First-principles data

formula; method; remark; work of interfacial separation [J/m²]
MoB₂(01-12) (R-3m)/SnO₂(110) (P4₂/mnm); r²SCAN+rVV10; this method failed a lab check: work of separation; 2.03